[PBEsol] V2Se5 [Pbam]: ΔEf = -0.32 eV/atom
[PBE] In2AlN3 [P-3m1, trigonal]: cell volume per atom = 11.5 A^3/atom
[LDA] Fe3Co4Pt5 [Pmmm]: net spin moment = 1.45 μB per atom
[LDA] ZrTiSe4, freestanding sheet (remark: doubtful): work function Φ = 5.58 eV
[PET-MAD-S 1.6+D3(BJ) (machine-learned potential)] cadmium metavanadate (CdV2O6) [Fm-3m, cubic]: lowest zone-center optical phonon frequency (negative if imaginary) = -450.3 cm^-1
[PBEsol] Ta3VC4 [C2/m, monoclinic], on the lattice of Ta3NbC4: DOS near EF (about ±0.2 eV) = 0.455 states/eV per atom, max. atomic spin moment ms = 0.000 Bohr magnetons
[PBE] Ge2Sb2S5 [P-3m1]: calculated energy gap = 0.38 eV
[MACE-MPA-0 (machine-learned potential)] Be5CoO6 [Cm, monoclinic] (remark: not the ground state): lowest zone-center optical phonon frequency (negative if imaginary) = 118.8 cm^-1